Q: What does DFT (LDA) give for ordered WSe0.75S0.75Te0.5 (P1)?
A: The m_e* is 0.51 mₑ.

Q: What does DFT (PBEsol) give for Mg2Nb2S7 (C2/m)?
A: The m_e* is 0.41 mₑ.

Q: What does TASK give for Re2MoS4SeTe (Cm)?
A: The m_e* is 0.88 mₑ.

Q: What does r²SCAN+D4 give for PoAlGaO4 (I-4m2)?
A: The m_e* is 0.49 mₑ.

Q: What does optB88-vdW give for Zn3InAlSe3S3 (P1)?
A: The m_e* is 0.18 mₑ.

Task: estimate the DFT (PBEsol) result for ordered MgSe0.6Te0.4 (Imm2).
Answer: m_e* 0.18 mₑ

Q: What does N12 give for the cesium rubidium palladium hydride CsRbPdH2 (R3m)?
A: The m_e* is 0.81 mₑ.

Q: What does r²SCAN+D3(BJ)-ATM give for Ba2ScLiO4 (P4/mmm)?
A: The m_e* is 0.59 mₑ.

Q: What does DFT (PBEsol) give for the rubidium palladium chloride Rb2PdCl4 (P4/mmm) (at the lattice parameters of K2PdCl4)?
A: The m_e* is 0.98 mₑ.

Task: estimate the DFT (r2SCAN) result for ordered In0.75Al0.25Sb0.25As0.75 (Pm) (remark: doubtful: the gap is so narrow that the bands may be inverted).
Answer: m_e* 0.03 mₑ

Task: estimate the r²SCAN+D3(BJ) result for ordered AlSe0.75S0.25 (Cm) (remark: doubtful).
Answer: m_e* 0.47 mₑ

Task: estimate the r²SCAN+D3(BJ)-ATM result for Sn2GeS3Se3 (P3m1).
Answer: m_e* 0.44 mₑ